DFT results

compound, space group, functional, remark, longitudinal wave speed cL in a polycrystal [km s⁻¹], transverse elastic wave velocity in the polycrystal [km s⁻¹], θD^el [K]
half-Heusler PtScSb, -, r2SCAN, -, 4.681, 2.542, 304.1
InGa3AlP5, Imm2, PBEsol, -, 5.990, 3.402, 407.1
Pt3NiTa6, Amm2, PBEsol, doubtful: it relaxed to a cell whose proportions differ from the given one's by over 8%, 4.341, 2.036, 269.4
IrVO4, Cmmm, PBEsol, -, 6.885, 3.312, 512.6
PtPdEu2Ge6, Amm2, r2SCAN, -, 3.968, 1.996, 245.0
MgK2GeSe3S, Cm, PBEsol, -, 3.457, 1.960, 220.4
Al3Co4Ge, Pmmm, PBEsol, -, 6.659, 3.575, 528.7
AlTi3C, Pm-3m, PET-OMAD-S (machine-learned potential), -, 7.965, 4.636, 632.5
Ni2LuLa2, Cmmm, PBEsol, -, 3.170, 1.458, 171.7
CuSbSe, Pmn21, PBEsol, -, 3.959, 1.808, 221.2
TaSnSbO6, C2, PBEsol, -, 5.209, 3.033, 427.6
RhIr3Fe2Ta2, Fmmm, PBEsol, -, 5.434, 3.126, 430.9
Sn2Ca4TeSe5, C2/m, PBEsol, doubtful: it relaxed to a cell whose proportions differ from the given one's by over 8%, 4.348, 2.498, 275.6
VCsCl6, F-43m, MACE-MPA-0 (machine-learned potential), -, 1.103, 0.523, 51.41
CdZn3Be2Te6, P1, HISS, -, 4.058, 2.276, 250.9
Pt4LaBa, F-43m, MACE-MPA-0 (machine-learned potential), -, 3.421, 1.606, 194.6